Computed values

Within r2SCAN meta-GGA, an In_Al center in ordered Sc₀.₇₅Al₀.₂₅N [I4/mmm, tetragonal] (site fraction 1/4) is found to have an energy of substitution of 2.46 eV.
An Al_Ga center in CaF2-type PtGa₂ (site fraction 1/16) was studied in vdW-DF-cx (remark: doubtful: it includes the strain energy of another functional's geometry), where its energy of substitution equals -0.51 eV.
A Sn_Pb center in Ag5 O6 Pb2 [P3̄1m, trigonal] (site fraction 1/4) was studied in DFT (PBE), where its energy of substitution equals -1.93 eV.
A Te_P center in molybdenum monophosphide [P3m1, trigonal] (site fraction 1/18) was studied in r2SCAN meta-GGA (remark: doubtful), where its energy of substitution equals 3.14 eV.
A Cu_Zn center (next to 1 Se and 3 Te) in Cd1 Se1 Te1 Zn1 [P1, triclinic] (site fraction 1/6) was studied in r2SCAN meta-GGA, where its energy of substitution equals 1.29 eV.
An In_Cd center (next to 4 Te) in Cd3 Se2 Te2 Zn1 [P3m1, trigonal] (site fraction 1/12) was studied in PW91 (remark: doubtful: it includes the strain energy of another functional's geometry), where its energy of substitution equals 0.51 eV.
A Cl_O center (next to 2 Ta and 1 W) in O4 Ta1 W1 [Cmmm, orthorhombic] (site fraction 1/16) was studied in r2SCAN meta-GGA, where its energy of substitution equals 4.42 eV.
Within PET-MAD-S 1.6 (machine-learned potential), a Bi_S center (site 1 of 5) in Nb2 S5 Se3 W2 [P3m1, trigonal] (site fraction 1/15) (remark: doubtful: it includes the strain energy of another functional's geometry) is found to have an energy of substitution of 2.15 eV.